First-principles data

- Y3Ni3Sb4 (No. 220): r2SCAN+rVV10 average volume per atom 21.0 A^3/atom
- KAg3Al2 (No. 63): linear response in r2SCAN EPC constant λ 0.22
- AgSb2F12 (silver(II) hexafluoroantimonate) (No. 2): r2SCAN bulk elastic modulus 16 GPa
- GeS2 (Fd-3m), temperature: 300, mass of: Ge, mass: 118.7: Boltzmann equation in r2SCAN, with Ge's mass set to 118.7 orientation-averaged phonon thermal conductivity at 300 K from the Boltzmann transport equation using r²SCAN and a modified mass for one element 4.75 W m⁻¹ K⁻¹, r2SCAN Boltzmann-transport lattice thermal conductivity κl along the best-conducting direction at 300 K after mass substitution on one element 4.75 W m⁻¹ K⁻¹, r2SCAN BTE phonon thermal conductivity κph in the direction of poorest heat conduction at 300 K, with one element assigned a different mass 4.75 W m⁻¹ K⁻¹, lattice thermal conductivity anisotropy κ_max/κ_min at 300 K with one element's mass changed (BTE, r2SCAN) 1.00, mean phonon thermal conductivity of the isotopically pure crystal at 300 K from the Boltzmann transport equation in r2SCAN, with the mass of one element altered 4.82 W m⁻¹ K⁻¹, mean fractional linewidth ⟨Γ/ω⟩ at T = 300 K from the phonon BTE (r2SCAN, one element assigned a different mass) 3.50 %